DFT results

r²SCAN+rVV10 gives the (001) face of Cs2BaTiSe5 (P21, no. 4) a surface energy σ of 0.2 J/m².
r²SCAN predicts that the (-111) face of NaLiLu2(NO3)8 (P1, no. 1) has a surface energy σ of 0.2 J/m².
r²SCAN gives the (001) surface of MnAl2 (C2/c) a surface energy σ of 1.1 J/m².
r²SCAN gives the (001) face of Nb3Al (P4/mmm, no. 123) a surface energy σ of 2.1 J/m².
r²SCAN predicts that the (10-10) face of ScZr2O3 (P-62m, no. 189) has a surface energy σ of 1.8 J/m².
r²SCAN+rVV10 gives the (01-2) face of Cs10MoAs14O3SI2 (P1, no. 1) a surface energy σ of 0.2 J/m².
r²SCAN gives the (100) face of Co2Rh (Fd-3m, no. 227) a surface energy σ of 2.5 J/m².
r²SCAN predicts that the (11-20) surface of CrNb2N3 (P-62m) has a surface energy σ of 2.5 J/m².